[transition-state theory on r2SCAN+rVV10] adsorbate-free amorphous HfO₂, bis(ethylcyclopentadienyl)ruthenium adsorbed, 1.19 nm² cell, gas at 10 Pa (remark: crowded by its periodic images; one patch of a glass that a learned potential made): log10 of the equilibrium fractional coverage by the intact molecule, ignoring reactions (250 °C) = -0.3
[optB88-vdW//r2SCAN+rVV10] bare Ru(0001), reaction TiBr4 → TiBr4* (between the inhibitors) at a full inhibitor layer of (dimethylamino)trimethylsilane (bound by SiMe3(NMe2) → SiC5H14N* + ½ H2; 1.9 per nm²), 1.57 nm² cell (remark: not checked against measurements; other bonds change too; the inhibitors move aside, over an unknown barrier): reaction energy (from the separated reactants to the adsorbed products) = -2.26 eV
[optB88-vdW//r2SCAN+rVV10] bare TiN(100), reaction C2F3O2* → CF3* + CO2 at a full inhibitor layer of CF3COOH (bound by CF3COOH → C2O2F3* + ½ H2; 5.6 per nm²), 1.78 nm² cell (remark: r2SCAN+rVV10 missed its lab check on layers' densities and losses; a higher saddle may lie on the way): activation barrier = 2.80 eV
[r2SCAN+rVV10] clean (110) surface of tungsten, reaction SiH3(NSi2H6) → SiH2(NSi2H6)* + H* at a full inhibitor layer of butanethiol (bound by BuSH → C4H9S* + ½ H2; 6.1 per nm²), less one molecule per cell,, 1.48 nm² cell (remark: not checked against measurements; other bonds change too; the reference layer relaxed to a lower form; the top may be a constrained point on the way into the layer): transition-state energy (relative to the separated reactants) = -0.04 eV, shift of the transition-state energy by the inhibitor (inhibited less uninhibited surface, each at its best site) = 6.88 eV